{"compound": "amorphous indium gallium zinc oxide with an atomic ratio of In:Ga:Zn = 3:1:1", "system": "Zn atom (bonded to 4 O; 3.85 Å from the defect) at an O vacancy holding two H (charge 0; as two H on metals; the missing O was bonded to 1 In and 2 Ga; nearest metals Ga at 2.0 Å, Ga at 2.2 Å, In at 2.7 Å, In at 3.4 Å and In at 3.6 Å)", "method": "r²SCAN", "remark": "not checked against measurements; a learned potential made the glass; with the core hole its sign may differ", "initial-state Zn 1s binding-energy shift (relative to its element's mean in the defect-free film) [eV]": -0.21, "initial-state Zn 1s binding-energy shift (relative to the same atom without the defect) [eV]": 0.14}
{"compound": "initially clean NiSi(010) (Pnma setting, b the shortest axis) after adsorption of 21.3 O/nm²", "system": "removal of one surface atom as NiO(g), surface unit cell of 1.13 nm²", "method": "RPBE//r²SCAN+rVV10", "remark": "not checked against measurements; a rebuilt layer, which a real surface needn't reach; an upper bound; the starting surface has a lower form", "removal energy (at the easiest site found, with any ligands taken from the surface) [eV]": 7.23}
{"compound": "Mo(CH2CHCH2)Cp(CO)2 adsorbed on Mo(110) precovered with 9.1 CO per nm²", "system": "1.75 nm² cell", "method": "rev-vdW-DF2", "remark": "this method missed its lab check on clean surfaces", "adsorption energy (negative if bound) [eV]": -2.99}
{"compound": "alpha-Al2O3", "space_group": "R-3c", "system": "Mn_Al center, charge 0, spin 2, about C1 symmetry, nucleus: O with 3 Al at 1.83 to 1.96 Å and 1 Mn at 2.08 Å, 2.08 Å from the atom with the most spin", "method": "r²SCAN on HSE06 geometries", "quadrupole coupling eQVzz/h of ¹⁷O [MHz]": 2.15, "net spin on the atom (in its Voronoi cell) [electrons]": 0.056}